Calculated properties

| Compound | Space group | Method | Volume [Å³ per atom] |
|---|---|---|---|
| triclinic PtSnS2SeTe | No. 1 | rVV10 | 24.4 |
| Mo2Ti3Mn | R-3m | AM05 | 14.7 |
| orthorhombic Ag2Ni2CaSrSi4 | No. 21 | mBEEF | 17.5 |
| tetragonal Cu2ScLaO2Te2 | No. 99 | optPBE-vdW | 19.2 |
| orthorhombic strontium copper silver telluride Sr2Cu3AgTe4 | No. 21 | PET-OMat-S (machine-learned potential) | 25.5 |
| tetragonal Ti-Mo compound Ti3Mo2 | No. 139 | vdW-DF3-opt1 | 15.8 |
| Sn2In2STe4 | P-3m1 | rVV10 | 31.4 |
| monoclinic titanium ruthenium platinum silicide Ti4RuPtSi4 | No. 12 | HSE06 | 14.7 |
| tetragonal Al2CO | No. 122 | SCAN+rVV10 | 11.1 |
| monoclinic lead bromide PbBr3 | No. 12 | rVV10 | 34.2 |
| rhombohedral Zn3S2Se | No. 160 | Stillinger-Weber (force field) | 20.9 |
| orthorhombic niobium tungsten vanadium carbide NbWVC3 | No. 38 | PET-MAD-S 1.6 (machine-learned potential) | 10.5 |